DFT results

According to PBEsol, Ag3Ni [P4/mmm] has a formation energy of 0.14 eV per atom.
According to DD-PBE0+SOC, BeMgSi2P4 [I-4] has a calculated smallest direct gap of 1.915 eV.
At the r2SCAN level, Ag9Li [P4/mmm] (with the lattice vectors of Ag9Cu) shows a mean distance to the nearest neighbour of 2.834 Å and a mean distance from the Li site to its 12 nearest neighbours of 2.796 Å.
At the HISS level, Hf2RuTi2 [R-3m] (remark: without LO-TO splitting) shows a highest zone-center phonon of 279 cm⁻¹.